Calculated properties

| Formula | Symmetry | Case | Functional | Magnetic moment per atom [Bohr magnetons per atom] |
|---|---|---|---|---|
| orthorhombic NiCo4 | Immm, #71 | (100) in-plane biaxial strain of +2.4% | r2SCAN meta-GGA | 1.6 |